Q: What does r2SCAN+rVV10 give for amorphous Hf0.59Si0.41O1.15N0.567 (remark: a learned potential made the glass; this method failed its lab check; its conductivities tend to be low)?
A: The Allen-Feldman thermal conductivity (600 K) is 0.798 W/(m K).

Task: estimate the r²SCAN result for amorphous 53SiO2-36ZnO-11ZrO2 (mol%) (remark: a learned potential made the glass).
Answer: static dielectric constant 8.089

Q: What does r2SCAN+rVV10 give for amorphous Si0.8B0.2O0.76N0.76 (remark: a learned potential made the glass)?
A: The mean Born charge (B) is 1.99 e, the mean Born charge (N) is -2.13 e, the mean Born charge (O) is -1.81 e and the mean Born charge (Si) is 3.22 e.

Task: estimate the r2SCAN+rVV10 result for amorphous Ge47Se28Te25 (remark: a learned potential made the glass; this method failed its lab check; its conductivities tend to be low).
Answer: Allen-Feldman thermal conductivity (600 K) 0.184 W/(m K)